## HfO2, Mo migration by the interstitial mechanism, monoclinic, charge +2, unpaired electrons: 2
RPA+ on r2SCAN's orbitals results
remark: this method missed its lab check
migration barrier (along [1 0 1]): 2.99 eV

## ZnTe, Au(i) diffusion, charge state -1
r²SCAN results
remark: this method missed its lab check
migration barrier (in all three dimensions): 0.55 eV

## rutile GeO2, Al–vacancy pair moving on the Ge sublattice, charge state -5
r²SCAN results
remark: The guest and the vacancy have formal charges of one sign, so they may repel, and be kept together only by the definition; this method missed its lab check
migration barrier (along [1 -1 0]): 2.67 eV

## CaF2 (Fm-3m), B migration by the interstitial mechanism, fluorite-type, charge +3
r²SCAN results
remark: 1 of the search's elastic bands or relaxations gave no result, which could hide a lower path
migration barrier (in all three dimensions): 0.83 eV

## rhombohedral LaAlO3, La vacancy diffusion, charge state -3
RPA+ on HSE06's orbitals results
remark: In 80 sites r2SCAN's value is 5.07 eV, so it may not be converged with the cell's size; r2SCAN's value in the smaller cell, where this and the later corrections are taken, differs from the larger cell's by 0.32 eV; not checked against measurements
migration barrier (one hop, over the shortest distance, 3.79 Å): 5.22 eV

## CdTe, O(i) diffusion, charge state 0
HSE results
migration barrier (in all three dimensions): 1.06 eV

## TiO2, Fe migration by the interstitial mechanism, rutile, charge +3, unpaired electrons: 3
HSE results
remark: The test that the top is a first-order saddle didn't settle; If the spin changes on the way, to 5 unpaired electrons, the barrier in r2SCAN could be as low as 0.20 eV; In HSE06 the form with 5 unpaired electrons is 0.30 eV lower, and its own barrier is 0.24 eV; this method missed its lab check
migration barrier (along [0 0 1]): 0.71 eV

## zinc blende BN, As(i) diffusion, charge state +5
CCSD(T) embedded in RPA+ results
remark: In r2SCAN a form with the displaced host atom further from the guest, or the host further rearranged, lies up to 1.0 eV below the lowest compact form; this method missed its lab check
migration barrier (in all three dimensions): 7.47 eV

## Si, In(i) diffusion, charge state +1
r²SCAN results
migration barrier (in all three dimensions): 1.03 eV

## ordered zinc blende In0.5Ga0.5As, Au(i) diffusion, charge state +1
RPA+ on HSE06's orbitals results
remark: The program warned of gap_may_close
migration barrier (within the (0 0 1) plane): 0.43 eV

## Ge, Ge(i) diffusion, path: the easiest
r2SCAN on a learned potential's paths results
migration barrier: 0.19 eV

## CsCl-type CsI, Cs vacancy diffusion, charge state -1
RPA+ on HSE06's orbitals results
remark: not checked against measurements
migration barrier (one hop, over the shortest distance, 4.62 Å): 0.39 eV

## cuprite Cu2O, Ca(i) diffusion, charge state +2
HSE results
migration barrier (in all three dimensions): 0.06 eV

## AlN, N vacancy diffusion, charge state +3
RPA+ on r2SCAN's orbitals results
remark: not checked against measurements
migration barrier (one hop, over the shortest distance, 3.07 Å): 3.02 eV

## MoS2, Cl migration by the vacancy mechanism, bulk 2H, on S's site, paired with a vacancy of S, charge +1
RPA+ on HSE06's orbitals results
remark: In r2SCAN, at the highest saddle, a mostly empty level lies below the host's valence edge, so the defect may not quite hold this charge there; The program warned of gap_may_close; this method missed its lab check
migration barrier (within the (0 0 1) plane): 2.96 eV

## 4H-SiC, Ge–vacancy pair moving on the Si sublattice, charge state 0, unpaired electrons: 2
RPA+ on r2SCAN's orbitals results
remark: r2SCAN's gap at that k-point is only 0.38 eV in one structure, and the RPA is unsure at small gaps; The program warned of lost_moment; this method missed its lab check
migration barrier (at least along [2 1 0]): 5.21 eV

## cubic La2O3, La vacancy diffusion, ion charge: 3, path: the easiest
r2SCAN on a learned potential's paths results
migration barrier: 2.07 eV

## ordered crystalline InGaZnO4, Ag(i) diffusion, charge state +1
r²SCAN results
remark: this method missed its lab check
migration barrier (along [0 1 0]): 0.38 eV

## antifluorite Mg2Ge (Fm-3m, no. 225), Mg vacancy diffusion, ion charge: 2, path: the easiest
HSE06 on a learned potential's paths results
migration barrier: 0.48 eV

## Sr2CdTeO6 (P2_1/c, no. 14), Sr vacancy diffusion, ion charge: 2, path: the easiest
HSE06 on a learned potential's paths results
migration barrier: 2.53 eV

## Y2Ru2O7 (Fd-3m, no. 227), O vacancy diffusion, ion charge: -2, path: the easiest
HSE06 on a learned potential's paths results
migration barrier: 0.68 eV

## bcc Ta, Zr–vacancy pair moving on the Ta sublattice
r²SCAN results
migration barrier (in all three dimensions): 0.88 eV
top of the highest hop in which the guest moves: 0.42 eV
activation energy of diffusion: 3.41 eV
vacancy formation energy: 3.05 eV
solute-vacancy binding energy (positive if they attract): 0.51 eV

## bixbyite Y2O3, C(i) diffusion, charge state +4
HSE results
remark: this method missed its lab check
migration barrier (in all three dimensions): 2.13 eV

## corundum Al2O3, Cr(i) diffusion, charge state +3, unpaired electrons: 3
r²SCAN results
remark: 1 of the search's elastic bands or relaxations gave no result, which could hide a lower path; this method missed its lab check
migration barrier (along [0 0 1]): 3.34 eV